We ran CCSD(T)//ωB97X-D3(BJ) on the gas-phase DI channel e⁻ + OsS3 → 2e⁻ + OsS2⁺ + S (remark: not checked against measurements; some of this molecule's thresholds have a large triples correction; spin-contaminated) and found that its reaction threshold energy from thermochemistry at 0 K is 13.46 eV. When the second TS in the Al-O bond-breaking reaction of the Al2O3 model cluster Al(OH)2(H2O)-OAl(OH)2(H2O) with H2PO4⁻(aq) (3 further explicit waters, etchant at 1 mol/L, a path on which the metal first binds the new group; at this point: Al-O breaks) is calculated with ωB97M-V/SMD//B3LYP-D4, the WBI of the Al–O bond to the leaving group is 0.14, the IAO partial charge of the central Al is 1.50 e and the IAO charge q(O) of the leaving atom is -0.92 e. We ran PBE0-D3(BJ)/SMD//B3LYP-D4 on HF-induced Si–Si bond scission in the silicon model cluster SiH2(OH)–SiH(SiH3)2 in the aqueous phase (3 extra explicit H2O, [etchant] = 1 M, associative pathway) (remark: this method missed its lab check) and found that its reactant-complex free energy at 25 °C, referenced to the free reactants is 15.7 kJ mol⁻¹, its ΔG at 25 °C from the separated reactants to the first transition state (Si–F bond formation with hydrogen transfer) is 57.5 kJ mol⁻¹, its ΔG of the first intermediate (adduct) vs. separated reactants at 25 °C is 48.2 kJ mol⁻¹, its free energy of the second transition state (Si–Si bond breaking) with respect to the isolated reactants at 25 °C is 70.9 kJ mol⁻¹, its G(INT2) − G(separated reactants) at 25 °C (bond broken, new group on the center) is 54.8 kJ mol⁻¹ and its ΔG(TS3, 3 H transfers) vs. separated reactants at 25 °C is 57.5 kJ mol⁻¹. We ran PBE0-D3(BJ) on r²SCAN+rVV10 geometries on one NO molecule in Si44N62H26 model of a-SiN:H with 20% hydrogen content (lowest-energy site in one cell, centered 2.2 Å from the nearest atom of the pristine glass, shortest contact N–H 2.25 Å) (remark: not checked against measurements; the glass is a bond-switching model; the search can miss sites where the gas takes an electron or reacts) and found that its ΔE_sol (free gas → dissolved state, negative if exothermic) is -0.05 eV. When lone zinc adatom on suspended monolayer graphene with a single C vacancy whose 3 bordering atoms are all nitrogen substitutionals (in its adsorbed configuration) is calculated with r²SCAN+rVV10 (remark: this method missed its lab check), the perpendicular distance from the mid-plane of the sheet is 1.45 Å. When the Sn_Zn defect in zincblende zinc(II) selenide in F-43m, cubic is calculated with DD-RSH-CAM, the most positive thermodynamically stable charge state is 2 e and the q_min (lowest stable charge state) is 0.00 e. When Sn at the coincidence boundary between Cu (111) and 3C-SiC (-1-1-1) terminated by C (one impurity atom per 0.72 nm², near-coincidence match of 13:9 surface cells, in-plane rotation 13.9°, misfit accommodated by straining SiC -1.4% and -1.4%) is calculated with DFT-PBEsol (remark: the same calculation in r2SCAN missed its lab check; an idealized interface, with no sites tried inside the SiC), the effect of solute on work of separation, per solute atom, Rice-Wang (positive = cohesion-enhancing, negative = embrittling), Cu-side fracture surface carrying the solute is -1.18 eV. We ran DFT-r2SCAN on an O vacancy with added N near the interface of amorphous Al2O3 on amorphous InGa3Zn2O8 (2.6 Å into the amorphous InGa3Zn2O8 from interface 1) (remark: one site in one model; a metastable level in HSE06; the glass itself may hold the carrier; the same calculation in HSE06 missed its lab check) and found that its ε(0/-1) − E_VBM, a-InGa3Zn2O8 is 1.09 eV. We ran r²SCAN+rVV10 on one Fe atom on suspended single-layer 1H-WSe2 with a vacancy cluster of one W plus three nearest-neighbour Se atoms, cut from the top face (transition state for permeation through the layer) (remark: the top is a crossing of two electronic states) and found that its height above the mid-plane of the sheet is 0.01 Å, its QTAIM charge of Fe is 0.58 e, its μ_Fe (Hirshfeld) is 3.04 Bohr magnetons, its net spin moment is 4 Bohr magnetons, its minimum Fe–Se separation is 2.37 Å and its minimum Fe–W separation is 2.70 Å. When P42/nmc-phase HfO2 whose cation sites are 6.25% Eu and whose O sites are 1.56% vacant, the vacancies compensating the dopant (zero stress, one Hf30Eu2O63 special quasirandom structure (SQS)) is calculated with r²SCAN+rVV10 (remark: not checked against measurements; the tetragonal cell is distorted, and is tetragonal only on average; the cell is held, and may deform if free), the average high-frequency dielectric constant ε∞ is 4.72. We ran rev-vdW-DF2//r²SCAN+rVV10 on NH3 on the bare InAs(110) surface (undissociated, 0.64 molecules/nm²) (remark: the same calculation in r2SCAN+rVV10 missed its lab check) and found that its E_ads (negative for stable adsorption) is -0.99 eV. When an O atom (bonded to 2 In and 1 Ga; 3.14 Å from the defect) at interstitial H (charge -1; as a hydroxyl; nearest metals Zn at 2.4 Å, In at 2.6 Å, In at 3.0 Å, Ga at 3.2 Å and Ga at 3.2 Å) in low-density amorphous InGaZnO4 (5.24 g/cm³) is calculated with DFT-r2SCAN (remark: not checked against measurements; a learned potential made the glass; metals trap two of the electrons, and in HSE06 such forms are almost never as stable as charge +1; includes a lasting rearrangement of the glass; without the cell's charged background, about 0.2 eV higher per unit of positive charge; with the core hole its sign may differ), the ΔEB(O 1s, initial state) with respect to the pristine-film O average is 0.42 eV and the initial-state O 1s core-level binding energy shift relative to the same atom in the defect-free structure is -0.15 eV. We ran r²SCAN+rVV10 on rescaled rev-vdW-DF2 geometries on a substitutional O atom in the top layer of Pd(111) (relaxed O position: off-site) (remark: the same calculation in rev-vdW-DF2 missed its lab check on pure metals; metastable, as the impurity lies lower away from the site) and found that its E_f(O_Pd) referenced to H2O(g) − H2(g) and solid Pd is 2.28 eV and its ΔE_seg (this site minus the equivalent site at 4.5 Å depth) is -1.04 eV. When a dangling bond on twofold Hf-coordinated O with H added near the interface between amorphous HfO2 and a WSe2 monolayer (in the amorphous HfO2, 1.5 Å away from interface 1) is calculated with r²SCAN+rVV10 (remark: one site in one model; a lower structure may be missing; not checked against measurements), the binding energy (positive if bound) relative to a free H atom (Fermi level at the VBM of monolayer WSe2) is 3.67 eV, the binding energy (positive if bound) relative to a free H atom (Fermi level at mid-gap of monolayer WSe2) is 2.96 eV and the binding energy (positive if bound) relative to a free H atom (Fermi level at the CBM of monolayer WSe2) is 2.26 eV. When S substituting for Si at the (211) twin boundary in C11b WSi2 (one solute atom per 0.85 nm²) is calculated with DFT-r2SCAN (remark: not checked against measurements), the Rice-Wang strengthening energy per solute atom (positive = strengthening, negative = embrittling), solute in its most stable site on either fracture surface is -1.88 eV, the Δ(2γ_int), solute at its most stable site on either fracture surface is -0.35 J m⁻² and the surface segregation energy from a substitutional site in bulk WSi2, solute at its most stable site on either fracture surface (negative if bound) is -3.28 eV. We ran ωB97M-V/SMD//B3LYP-D4 on HF-induced Si–Si bond scission in the silicon model cluster Si(SiH3)(OH)F–SiH3 in the aqueous phase (3 extra explicit H2O, [etchant] = 1 M, associative pathway) (remark: this method missed its lab check) and found that its E_elec(RC) rel. to isolated reactants is -32.5 kJ mol⁻¹, its electronic energy of the first transition state (Si–F bond formation with 2 hydrogen transfers) with respect to the isolated reactants is -22.0 kJ mol⁻¹, its ΔEel (separated reactants → INT1 adduct) is -39.1 kJ mol⁻¹, its electronic energy of TS2 (Si–Si bond cleavage) relative to separated reactants is 18.9 kJ mol⁻¹, its Eel(INT2, bond cleaved, new group on the center) − Eel(separated reactants) is 16.3 kJ mol⁻¹ and its ΔEel of the H-transfer transition state TS3 vs. separated reactants is 15.3 kJ mol⁻¹. We ran DFT-HSE06 on an O atom (bonded to 1 Hf at 2.02 Å and 2 In at 2.08 to 2.19 Å; 0.3 Å into the amorphous HfO2 from the interface) in a stack of HfO2 on the In-terminated (001) face of InP (remark: one small model of the interface) and found that its q_O (IAO, ground state) is -0.80 e. We ran RPBE on rescaled rev-vdW-DF2 geometries on Ni in place of one Mo atom in the top plane of the Mo(110) surface (remark: the same calculation in rev-vdW-DF2 missed its lab check on pure metals) and found that its E_sub (Ni replacing Mo, vs. solid Mo and FM solid Ni) is -0.06 eV and its ΔE_seg (this site minus the equivalent site at 4.4 Å depth) is -0.87 eV. We ran DFT-r2SCAN on the F_i defect in rhodium aluminide in Pm-3m, cubic (p(F2) = 1 bar, compound formation neglected) (remark: not checked against measurements) and found that its common logarithm of the equilibrium F-to-host atom ratio in solid solution at 100 °C is -16.0, its common logarithm of the equilibrium F-to-host atom ratio in solid solution at 400 °C is -10.7 and its common logarithm of the equilibrium F-to-host atom ratio in solid solution at 800 °C is -8.2. We ran optB88-vdW//rev-vdW-DF2 on the surface step CH2NC(CH3)NC* + O* → CHNC(CH3)NC* + OH* on the (111) face of iridium (remark: not checked against measurements) and found that its energy of reaction with all species adsorbed separately is 0.15 eV. We ran ωB97M-V//ωB97X-D3(BJ) on the gas-phase atomization of VBr to V + Br (remark: not checked against measurements; includes a large, rough spin-orbit shift; a ground state's spin is unsure) and found that its bond dissociation energy at 0 K is 3.59 eV. When SrNi3Ge2 in P63/mmc is calculated with RPBE (remark: not checked against measurements), the ρ₀λ product along a (constant mean free path approximation) is 9.31 ×10⁻¹⁶ Ω m², the resistivity–mean free path product for transport along c, constant-λ approximation is 102 ×10⁻¹⁶ Ω m² and the (ρ₀λ)_avg, average over transport directions, constant mean free path is 13.4 ×10⁻¹⁶ Ω m². We ran r²SCAN+rVV10 on the reaction O-Hf(NEtMe)3* + glycol → O-Hf(NEtMe)2(OCH2CH2OH)* + HNEtMe (co-reactant's ligand exchange; following O-H* + Hf(NEtMe)4 → O-Hf(NEtMe)3* + HNEtMe; the grafted Hf is bonded to one O and one OH of the surface) on α-cristobalite SiO2(101) terminated by 4.9 non-geminal single silanol groups per nm² (1.63 nm² slab cell) and found that its transition-state Bader charge of the reacting Hf atom is 2.60 e, its transition-state Bader charge of the reacting N atom is -1.25 e, its transition-state Bader charge of the reacting O atom is -1.23 e and its transition-state Bader charge of the reacting H atom is 0.58 e. When an O vacancy with added N near the interface of orthorhombic Hf0.5Zr0.5O2(100) on amorphous SiO2 (0.7 Å beyond interface 1, inside orthorhombic Hf0.5Zr0.5O2) is calculated with DFT-r2SCAN (remark: one site in one model; not checked against measurements), the binding energy with respect to atomic N (positive = exothermic binding), q = 0 → 0 is 6.14 eV, the binding energy (positive if bound) relative to a free N atom (Fermi level at mid-gap of orthorhombic Hf0.5Zr0.5O2) is 3.05 eV and the binding energy (positive if bound) relative to a free N atom (Fermi level at the CBM of orthorhombic Hf0.5Zr0.5O2) is 8.51 eV. When an unsupported (110) nanosheet of 10 cation layers taken from cubic rock-salt MgO (Fm-3m) (2×2 cell, with 1 × (O replaced by 2 F) on each face per 50 Å² cell) is calculated with one-shot HSE06 on r²SCAN+rVV10 orbitals and geometries (remark: not checked against measurements; the k-mesh can miss a band edge), the Eea relative to the bulk conduction-band edge (mean of both sides) is 0.95 eV. When the Pb_Al defect in CuAu-ordered AlGaAs2 (alloy with an ordered atomic arrangement) is calculated with r²SCAN with HSE06 band edges (remark: this method missed its lab check), the most positive thermodynamically stable charge state is 1 e. When Fe on Si's site in 4H-SiC in P63mc (4H polytype, charge 0, spin 2, on the hexagonal site of Si, about Cs symmetry, nucleus: C with 3 Si at 1.87 to 1.90 Å and 1 Fe at 1.98 Å, 1.98 Å from the atom with the most spin, mean of 2 alike) is calculated with PBEsol on HSE06 geometries, the ¹³C isotropic hyperfine parameter a_iso is -3.08 MHz, the axial component b of the carbon-13 hyperfine tensor (A∥ = a + 2b) is -1.70 MHz and the Voronoi atomic spin population ρ is 0.031 electrons. When an isolated pair of neutral Al and Ni atoms (lowest electronic state found, head-on collision, by centre-of-mass energy) is calculated with scalar-relativistic Hartree-Fock (remark: not checked against measurements), the r_min(E = 3 eV) is 1.829 Å, the r_min(E = 10 eV) is 1.442 Å, the r_min(E = 30 eV) is 1.147 Å, the r_min(E = 100 eV) is 0.881 Å, the r_min(E = 300 eV) is 0.665 Å and the r_min(E = 1000 eV) is 0.4476 Å. We ran r²SCAN+rVV10 on the etch step (*Si)Si(OH)3 + H2O(g) + NH3(g) → *SiH + NH3(g) + Si(OH)4(g) (H2O breaking the last Si-Si back bond, with NH3 as the proton's relay; once the site has reacted with 2 H2O) on Si(100)-(2×1) passivated with one H per dimer atom (two per dimer) (lateral cell area of 1.18 nm²) and found that its ZPE correction to Ea (from the adsorbed state) is -0.02 eV, its zero-point correction to the apparent activation barrier, measured from the separated reactants is 0.17 eV, its zero-point correction to the co-adsorption energy of both molecules before reaction is 0.19 eV and its change in zero-point energy from the separated reactants to the separated products is -0.01 eV. We ran rev-vdW-DF2 on AlEt3 adsorbed on TiN(111), with a full layer of O in the places of the next N (coverage 1.08 per nm², intact) (remark: not checked against measurements; an idealized termination; counts from the monomer, though the vapour can be largely dimers; a bond of the surface opens) and found that its E_ads (negative for stable adsorption) is -1.02 eV. When the (O_N + C_Si) complex in beta-trisilicon tetranitride (charge -2, C1 symmetry, local vibrational mode: the 2nd highest of 2 found about its light atoms, in a phonon gap) is calculated with PBEsol at r²SCAN's lattice (remark: its lab check passed, but had no case like this; may lie within the host's longitudinal optical band), the harmonic vibrational frequency is 748 cm^-1. When the gas-phase dissociative electron attachment e⁻ + EtCOOH → CH3CHC(O)OH + H⁻ (parent molecule: propionic acid) is calculated with ωB97M-V//ωB97X-D3(BJ) (remark: not checked against measurements), the reaction threshold energy from thermochemistry at 0 K is 3.16 eV.